Simulation summary

At the r2SCAN level, TiCuAu2 (space group Pmmm) shows a closest Cu–Au contact distance of 2.68 Å and a closest Ti–Au contact distance of 2.80 Å.
According to r2SCAN, Hf3InP (space group Cmcm) has a closest Hf–P contact distance of 2.48 Å and a closest Hf–In contact distance of 2.98 Å.
At the r2SCAN level, anticotunnite lithium sulfide shows a closest Li–S contact distance of 2.40 Å.
At the r2SCAN+rVV10 level, Tl2Mg2US6 (space group C2/m) shows a closest U–S contact distance of 2.55 Å, a closest Mg–S contact distance of 2.61 Å and a closest Tl–S contact distance of 3.14 Å.
At the r2SCAN level, TaW2MnB4 (space group Pmm2) shows a first-neighbor distance r(B–B) of 1.84 Å, a closest Mn–B contact distance of 2.25 Å, a closest W–B contact distance of 2.29 Å and a closest Ta–B contact distance of 2.34 Å.
According to r2SCAN, Zr3Pt2In3 (space group P-62m) has a closest Zr–Pt contact distance of 2.82 Å and a closest Pt–In contact distance of 2.93 Å.
At the r2SCAN level, SrLa2Au3 (space group P4/mmm) shows a closest La–Au contact distance of 3.17 Å and a closest Sr–Au contact distance of 3.41 Å.
According to r2SCAN, Ca2PdAg (space group Fm-3m) has a closest Ca–Ag contact distance of 3.11 Å and a closest Ca–Pd contact distance of 3.11 Å.